formula; case; functional; remark; result
a-InGaZnO4 (6.9 OH/nm²); band of the O-H stretch of OH bonded to Ga (one mode per cell) at the reacting site after the step O-H* + SiMe3(NMe2) → O-SiMe3* + HNMe2, lateral cell size 1.2 nm²; DFT (PBEsol); "one small patch, and a learned potential made the glass; the product may have lower forms"; average interatomic distance in the bonds that stretch 0.972 Å
amorphous indium gallium zinc oxide with an atomic ratio of In:Ga:Zn = 1:3:6; "Zn atom (bonded to 4 O; 3.86 Å from the defect) at an O vacancy with one H 3.6 Å away (charge -1; as H on metal; the missing O was bonded to 4 Zn; the metals nearest to the vacant site are Zn at 1.6 Å, In at 1.6 Å, Zn at 1.9 Å, Zn at 3.3 Å and Zn at 3.5 Å)"; DFT (r2SCAN); "not checked against measurements; a learned potential made the glass; metals trap two of the electrons, and in HSE06 such forms are almost never as stable as charge +1; without the cell's charged background, about 0.2 eV higher per unit of positive charge; with the core hole its sign may differ"; "initial-state Zn 1s core-level binding energy shift relative to the Zn average in the defect-free film 0.04 eV; Zn 1s binding energy shift in the initial-state approximation, relative to the same atom without the defect -0.03 eV"